Simulation summary

Crystal  System  Method  Remark  Result
adsorbed copper cluster of 6 atoms on clean InP(110)  most stable structure located, not reacted with the substrate  DFT-PBEsol  the same calculation in r2SCAN+rVV10 missed its lab check; an atom lies within the surface; may include a change of the surface itself; includes the cost of raising sunken adatoms to the surface; includes a change of depth between the clusters; the intact adatom is only metastable; rests on an intact structure that is metastable against reacting with the surface; the flat form isn't level  energy required to detach a single atom from the cluster onto the bare surface as an isolated adatom 0.99 eV
adsorbed tungsten cluster of 6 atoms on clean GaN(10-10)  most stable structure located, not reacted with the substrate  DFT-PBEsol  the same calculation in r2SCAN+rVV10 missed its lab check; the intact adatom is only metastable; a larger cell may hold a lower, longer shape; rests on an intact structure that is metastable against reacting with the surface  energy required to detach a single atom from the cluster onto the bare surface as an isolated adatom 2.62 eV
5-atom iron cluster supported on bare β-Si3N4(0001)  most stable structure located, not reacted with the substrate  rev-vdW-DF2  the same calculation in r2SCAN+rVV10 missed its lab check; an atom lies within the surface; the surface is metastable, as it has a lower form  energy required to detach a single atom from the cluster onto the bare surface as an isolated adatom -0.94 eV
a 5-atom Fe cluster on a free monolayer of MoS2, with one top S in 16 missing  lowest form found, unreacted with the surface  DFT-PBEsol  the same calculation in r2SCAN+rVV10 missed its lab check; each separated part has a vacancy of its own; rests on an intact structure that is metastable against reacting with the surface  energy required to detach a single atom from the cluster onto the bare surface as an isolated adatom 0.11 eV; E_3 + E_2 − E_N (adsorbed clusters, N the total number of atoms) 0.21 eV
Fe_6 on the (101) surface of α-cristobalite SiO2 bearing 4.9 F atoms per nm²  most stable structure located, not reacted with the substrate  rev-vdW-DF2  the same calculation in r2SCAN+rVV10 missed its lab check; rests on an intact structure that is metastable against reacting with the surface  energy required to detach a single atom from the cluster onto the bare surface as an isolated adatom 3.32 eV; E_4 + E_2 − E_N (adsorbed clusters, N the total number of atoms) 3.97 eV; E_3 + E_3 − E_N (adsorbed clusters, N the total number of atoms) 4.88 eV
3-atom Co cluster on the bare, p(2×2)-reconstructed Si(100) surface with buckled dimers  most stable structure located, not reacted with the substrate  r2SCAN+rVV10  this method missed its lab check; an atom lies within the surface; includes a change of depth between the clusters; the intact adatom is only metastable; rests on an intact structure that is metastable against reacting with the surface; the flat form isn't level  energy required to detach a single atom from the cluster onto the bare surface as an isolated adatom 0.40 eV
a 4-atom Al cluster on hydroxylated monoclinic HfO2(-111), with 2.3 terminal OH and 2.3 bridging OH per nm²  lowest form found, unreacted with the surface  r2SCAN+rVV10  this method missed its lab check; rests on an intact structure that is metastable against reacting with the surface  energy required to detach a single atom from the cluster onto the bare surface as an isolated adatom 0.71 eV; E_2 + E_2 − E_N (adsorbed clusters, N the total number of atoms) 1.48 eV
adsorbed niobium cluster of 5 atoms on clean ZrN(100)  most stable structure located, not reacted with the substrate  r2SCAN+rVV10  this method missed its lab check; the program warned about an electronic state  energy required to detach a single atom from the cluster onto the bare surface as an isolated adatom 1.25 eV